Relaxed structures from a DFT study of P on Cl's site in free-standing monolayer BiOCl

They can include metastable forms and reference structures, such as a clean host or a free molecule. Learned potentials proposed many of the starting structures, and made any amorphous part.

A slab (Bi50Cl49O50P), relaxed in rev-vdW-DF2:
150
Lattice="19.3842 0 0 0 19.3842 0 0 0 21" pbc="T T F"
Cl 7.799 0.001 7.772
Cl 11.631 0.004 7.779
Cl 15.461 0.001 7.772
Cl 0.021 0.071 7.841
Cl 3.856 0.071 7.841
Cl 7.761 3.93 7.796
Cl 11.63 3.898 7.781
Cl 15.499 3.93 7.796
Cl 0.088 7.696 7.785
Cl 3.788 7.696 7.785
Cl 7.713 7.745 7.804
Cl 15.547 7.746 7.804
Cl 11.63 7.778 7.774
Cl 0.011 11.637 7.815
Cl 3.865 11.637 7.815
Cl 7.718 11.613 7.802
Cl 11.63 11.612 7.784
Cl 15.542 11.613 7.802
Cl 0.019 15.488 7.808
Cl 3.858 15.488 7.809
Cl 7.756 15.482 7.804
Cl 11.63 15.477 7.781
Cl 15.505 15.482 7.804
Cl 0.067 3.873 7.925
Cl 3.809 3.873 7.926
Bi 1.939 6.012 9.132
Bi 5.85 1.905 9.22
Bi 9.701 1.92 9.168
Bi 13.56 1.921 9.168
Bi 17.411 1.904 9.221
Bi 5.823 5.787 9.226
Bi 9.697 5.836 9.166
Bi 13.566 5.836 9.166
Bi 17.44 5.786 9.227
Bi 5.811 9.71 9.225
Bi 9.69 9.703 9.181
Bi 13.573 9.703 9.18
Bi 17.452 9.709 9.225
Bi 1.939 9.792 9.224
Bi 1.939 13.618 9.231
Bi 5.811 13.589 9.21
Bi 9.686 13.566 9.186
Bi 13.575 13.566 9.186
Bi 17.45 13.589 9.21
Bi 9.688 17.425 9.176
Bi 13.572 17.425 9.176
Bi 5.789 17.473 9.241
Bi 17.471 17.473 9.242
Bi 1.938 1.895 9.315
Bi 1.938 17.442 9.251
O 9.713 3.895 10.444
O 13.548 3.895 10.444
O 11.631 9.701 10.448
O 9.703 19.373 10.446
O 13.558 19.373 10.445
O 1.938 0.018 10.516
O 4.013 1.94 10.519
O 11.63 1.939 10.457
O 19.248 1.94 10.52
O 7.8 1.951 10.492
O 15.46 1.951 10.493
O 5.899 3.897 10.514
O 17.362 3.897 10.515
O 0.076 5.756 10.517
O 3.8 5.756 10.518
O 7.777 5.835 10.473
O 11.631 5.842 10.456
O 15.483 5.835 10.474
O 5.783 7.728 10.492
O 17.477 7.728 10.492
O 1.938 7.8 10.464
O 9.69 7.776 10.464
O 13.571 7.776 10.464
O 0.007 9.708 10.501
O 3.87 9.708 10.501
O 7.731 9.687 10.472
O 15.53 9.688 10.472
O 5.809 11.635 10.487
O 9.68 11.619 10.472
O 13.581 11.619 10.472
O 17.452 11.635 10.487
O 1.939 11.661 10.513
O 11.63 13.544 10.461
O 3.886 13.593 10.509
O 7.753 13.563 10.479
O 15.508 13.563 10.478
O 19.376 13.593 10.508
O 1.939 15.519 10.526
O 5.825 15.516 10.503
O 9.703 15.486 10.463
O 13.557 15.486 10.463
O 17.436 15.515 10.503
O 0.005 17.432 10.488
O 3.871 17.433 10.489
O 7.78 17.417 10.478
O 11.63 17.429 10.46
O 15.48 17.416 10.478
O 5.912 19.38 10.46
O 17.349 19.379 10.46
O 1.938 3.15 11.333
Bi 11.631 3.882 11.735
Bi 7.767 7.765 11.749
Bi 11.631 7.764 11.739
Bi 15.495 7.765 11.749
Bi 11.631 11.629 11.745
Bi 11.63 15.499 11.743
Bi 7.769 19.36 11.746
Bi 11.63 19.372 11.733
Bi 15.492 19.36 11.746
Bi 7.848 3.878 11.75
Bi 15.414 3.878 11.75
Bi 0.011 7.764 11.779
Bi 3.868 7.764 11.779
Bi 7.757 11.642 11.763
Bi 15.505 11.642 11.763
Bi 3.886 11.666 11.793
Bi 19.376 11.666 11.793
Bi 7.768 15.509 11.771
Bi 15.493 15.509 11.772
Bi 3.901 15.559 11.777
Bi 19.36 15.559 11.777
Bi 0.07 0.163 11.911
Bi 3.809 0.161 11.909
Bi 4.09 3.914 11.928
Bi 19.173 3.914 11.929
P 1.938 2.149 12.859
Cl 9.739 1.958 13.149
Cl 13.521 1.958 13.149
Cl 9.684 9.688 13.148
Cl 13.576 9.688 13.148
Cl 9.724 17.422 13.149
Cl 13.537 17.421 13.149
Cl 5.909 1.924 13.228
Cl 17.351 1.925 13.228
Cl 1.937 5.84 13.18
Cl 5.843 5.845 13.225
Cl 9.712 5.841 13.153
Cl 13.547 5.841 13.153
Cl 17.417 5.846 13.225
Cl 1.938 9.681 13.164
Cl 5.797 9.677 13.16
Cl 17.463 9.678 13.159
Cl 5.835 13.549 13.17
Cl 9.7 13.537 13.153
Cl 13.561 13.538 13.153
Cl 17.427 13.549 13.17
Cl 1.939 13.556 13.18
Cl 5.898 17.404 13.177
Cl 17.362 17.403 13.177
Cl 1.939 17.544 13.214

A slab (Bi50Cl49O50P, charge -1, net moment 1 μB), relaxed in rev-vdW-DF2:
150
Lattice="19.3842 0 0 0 19.3842 0 0 0 21" pbc="T T F"
Cl 0.009 0.008 7.819
Cl 3.871 0.008 7.82
Cl 7.777 0.003 7.798
Cl 15.482 0.002 7.797
Cl 0.011 3.865 7.819
Cl 3.868 3.866 7.82
Cl 7.775 3.877 7.8
Cl 11.629 3.88 7.806
Cl 15.484 3.875 7.798
Cl 0.002 7.773 7.799
Cl 3.873 7.774 7.799
Cl 7.758 7.759 7.807
Cl 11.63 7.755 7.797
Cl 15.502 7.759 7.806
Cl -0.001 11.63 7.806
Cl 3.878 11.63 7.806
Cl 7.755 11.629 7.797
Cl 11.63 11.629 7.793
Cl 15.506 11.63 7.797
Cl 0.002 15.483 7.797
Cl 3.876 15.484 7.798
Cl 7.761 15.5 7.806
Cl 11.63 15.505 7.797
Cl 15.5 15.5 7.806
Cl 11.629 19.382 7.806
Bi 1.936 1.942 9.222
Bi 5.823 1.937 9.238
Bi 9.69 1.938 9.215
Bi 13.572 1.938 9.214
Bi 17.437 1.938 9.239
Bi 1.939 5.827 9.238
Bi 5.793 5.791 9.241
Bi 9.688 5.816 9.21
Bi 13.573 5.817 9.21
Bi 17.47 5.792 9.241
Bi 1.939 9.691 9.215
Bi 5.817 9.689 9.211
Bi 9.691 9.691 9.206
Bi 13.57 9.691 9.206
Bi 17.444 9.688 9.21
Bi 1.938 13.572 9.214
Bi 5.817 13.575 9.21
Bi 9.691 13.571 9.206
Bi 13.57 13.571 9.206
Bi 17.445 13.575 9.21
Bi 1.938 17.439 9.239
Bi 9.687 17.445 9.21
Bi 13.574 17.445 9.21
Bi 5.789 17.47 9.241
Bi 17.472 17.472 9.242
O 5.852 0.007 10.489
O 17.409 0.008 10.489
O 3.884 1.939 10.514
O 7.77 1.94 10.506
O 11.63 1.939 10.496
O 15.49 1.939 10.506
O 19.378 1.939 10.514
O 1.939 3.883 10.513
O 5.849 3.87 10.492
O 9.693 3.884 10.491
O 13.569 3.883 10.491
O 17.412 3.869 10.491
O 0.008 5.849 10.491
O 3.869 5.849 10.492
O 7.758 5.824 10.499
O 11.631 5.819 10.488
O 15.503 5.824 10.499
O 1.939 7.77 10.505
O 5.823 7.759 10.5
O 9.695 7.758 10.488
O 13.567 7.758 10.487
O 17.438 7.758 10.499
O 3.883 9.693 10.491
O 7.758 9.695 10.487
O 11.631 9.694 10.484
O 15.504 9.695 10.487
O 19.378 9.693 10.491
O 1.939 11.631 10.495
O 5.819 11.63 10.488
O 9.694 11.63 10.484
O 13.567 11.63 10.484
O 17.442 11.631 10.488
O 3.884 13.569 10.491
O 7.758 13.566 10.487
O 11.63 13.567 10.484
O 15.503 13.566 10.487
O 19.378 13.57 10.49
O 1.939 15.491 10.506
O 5.825 15.502 10.499
O 9.695 15.503 10.487
O 13.566 15.503 10.486
O 17.436 15.503 10.499
O 0.008 17.409 10.489
O 3.87 17.41 10.49
O 7.759 17.437 10.5
O 11.63 17.442 10.488
O 15.502 17.437 10.499
O 1.939 19.378 10.514
O 9.692 19.378 10.491
O 13.569 19.378 10.491
Bi 11.631 0 11.772
Bi 7.749 3.885 11.767
Bi 11.631 3.878 11.772
Bi 15.513 3.887 11.767
Bi 3.888 7.749 11.767
Bi 19.375 7.749 11.767
Bi 7.757 7.756 11.776
Bi 11.631 7.753 11.766
Bi 15.504 7.757 11.775
Bi -0.001 11.632 11.771
Bi 3.878 11.632 11.772
Bi 7.753 11.632 11.766
Bi 11.631 11.631 11.762
Bi 15.508 11.631 11.765
Bi 3.886 15.514 11.766
Bi 7.756 15.506 11.776
Bi 11.63 15.508 11.765
Bi 15.505 15.505 11.776
Bi 19.375 15.516 11.766
Bi 7.746 19.374 11.767
Bi 15.514 19.373 11.766
Bi 0.065 0.068 11.88
Bi 3.813 0.065 11.875
Bi 0.059 3.821 11.874
Bi 3.82 3.822 11.87
P 1.94 1.939 13.059
Cl 5.815 1.94 13.206
Cl 9.713 1.941 13.183
Cl 13.548 1.94 13.183
Cl 17.451 1.939 13.207
Cl 1.938 5.813 13.206
Cl 9.707 5.831 13.182
Cl 13.557 5.83 13.182
Cl 5.849 5.852 13.2
Cl 17.412 5.851 13.2
Cl 1.938 9.714 13.182
Cl 5.829 9.706 13.182
Cl 9.7 9.699 13.179
Cl 13.563 9.699 13.179
Cl 17.433 9.706 13.181
Cl 1.939 13.548 13.183
Cl 5.831 13.554 13.182
Cl 9.701 13.56 13.179
Cl 13.562 13.561 13.179
Cl 17.43 13.555 13.181
Cl 1.939 17.448 13.207
Cl 5.856 17.41 13.2
Cl 9.708 17.432 13.182
Cl 13.555 17.432 13.181
Cl 17.408 17.408 13.199

A slab (Bi50Cl49O50P, charge -2), relaxed in rev-vdW-DF2:
150
Lattice="19.3842 0 0 0 19.3842 0 0 0 21" pbc="T T F"
Cl 0.008 0.009 7.783
Cl 3.869 0.01 7.783
Cl 7.805 0 7.764
Cl 15.455 0 7.764
Cl 0.009 3.87 7.782
Cl 3.868 3.869 7.782
Cl 7.803 3.88 7.765
Cl 11.63 3.882 7.787
Cl 15.457 3.88 7.765
Cl -0.002 7.805 7.764
Cl 3.88 7.803 7.765
Cl 7.769 7.768 7.786
Cl 11.63 7.758 7.773
Cl 15.492 7.769 7.786
Cl 3.881 11.63 7.787
Cl 7.758 11.63 7.773
Cl 11.631 11.63 7.769
Cl 15.503 11.63 7.774
Cl 19.38 11.63 7.787
Cl 3.879 15.456 7.764
Cl 7.77 15.492 7.786
Cl 11.631 15.503 7.773
Cl 15.491 15.491 7.786
Cl 19.382 15.455 7.764
Cl 11.631 19.381 7.787
Bi 1.939 1.938 9.192
Bi 5.834 1.937 9.229
Bi 9.689 1.939 9.211
Bi 13.573 1.939 9.211
Bi 17.428 1.938 9.23
Bi 1.938 5.834 9.227
Bi 5.772 5.772 9.245
Bi 9.685 5.815 9.203
Bi 13.577 5.816 9.204
Bi 17.489 5.771 9.247
Bi 1.938 9.689 9.211
Bi 5.815 9.685 9.203
Bi 9.689 9.689 9.198
Bi 13.572 9.689 9.199
Bi 17.446 9.685 9.204
Bi 1.938 13.575 9.211
Bi 5.815 13.578 9.203
Bi 9.689 13.572 9.198
Bi 13.572 13.572 9.199
Bi 17.446 13.577 9.204
Bi 1.938 17.429 9.231
Bi 9.684 17.446 9.203
Bi 13.577 17.446 9.204
Bi 5.77 17.49 9.247
Bi 17.49 17.49 9.247
O 5.871 0.014 10.466
O 17.39 0.013 10.466
O 3.895 1.94 10.473
O 7.777 1.94 10.5
O 11.631 1.939 10.492
O 15.484 1.94 10.501
O 19.366 1.94 10.474
O 1.939 3.896 10.472
O 5.867 3.865 10.469
O 9.692 3.887 10.484
O 13.57 3.887 10.484
O 17.393 3.865 10.469
O 7.76 5.828 10.492
O 11.63 5.821 10.481
O 15.501 5.829 10.493
O 0.014 5.869 10.467
O 3.864 5.867 10.468
O 1.939 7.777 10.5
O 5.828 7.76 10.492
O 9.697 7.76 10.478
O 13.564 7.76 10.478
O 17.433 7.76 10.493
O 3.886 9.692 10.483
O 7.76 9.697 10.478
O 11.63 9.695 10.475
O 15.501 9.697 10.478
O 19.375 9.692 10.483
O 1.938 11.631 10.492
O 5.821 11.631 10.48
O 9.695 11.63 10.474
O 13.566 11.63 10.475
O 17.441 11.631 10.48
O 3.886 13.57 10.483
O 7.76 13.564 10.478
O 11.63 13.566 10.475
O 15.501 13.564 10.478
O 19.375 13.57 10.484
O 1.938 15.484 10.502
O 5.829 15.501 10.493
O 9.698 15.501 10.478
O 13.564 15.501 10.478
O 17.432 15.5 10.494
O 0.013 17.391 10.467
O 3.864 17.391 10.467
O 7.761 17.432 10.493
O 11.631 17.442 10.48
O 15.5 17.432 10.494
O 1.939 19.367 10.475
O 9.691 19.376 10.483
O 13.57 19.375 10.484
Bi 7.731 19.368 11.75
Bi 11.63 -0.001 11.765
Bi 7.732 3.892 11.751
Bi 11.631 3.878 11.765
Bi 15.53 3.893 11.751
Bi 3.892 7.733 11.75
Bi 19.369 7.732 11.75
Bi 7.754 7.755 11.769
Bi 11.63 7.752 11.755
Bi 15.507 7.755 11.77
Bi -0.001 11.632 11.765
Bi 3.877 11.632 11.765
Bi 7.752 11.631 11.754
Bi 11.63 11.631 11.751
Bi 15.509 11.631 11.755
Bi 3.893 15.531 11.75
Bi 7.754 15.507 11.77
Bi 11.63 15.509 11.755
Bi 15.506 15.507 11.77
Bi 19.367 15.531 11.751
Bi 15.53 19.368 11.75
Bi 0.159 0.161 11.93
Bi 3.718 0.163 11.929
Bi 0.156 3.725 11.92
Bi 3.728 3.73 11.915
P 1.938 1.938 13.236
Cl 5.794 1.941 13.208
Cl 9.721 1.94 13.188
Cl 13.54 1.94 13.188
Cl 17.468 1.941 13.209
Cl 1.94 5.794 13.208
Cl 9.712 5.838 13.187
Cl 13.549 5.839 13.187
Cl 5.869 5.87 13.198
Cl 17.392 5.872 13.197
Cl 1.94 9.72 13.188
Cl 5.838 9.712 13.186
Cl 9.703 9.703 13.185
Cl 13.558 9.703 13.186
Cl 17.424 9.712 13.187
Cl 1.939 13.538 13.188
Cl 5.839 13.548 13.187
Cl 17.423 13.547 13.187
Cl 9.704 13.557 13.186
Cl 13.557 13.557 13.186
Cl 5.874 17.389 13.198
Cl 9.714 17.424 13.187
Cl 13.548 17.424 13.187
Cl 17.388 17.388 13.198
Cl 1.939 17.467 13.209
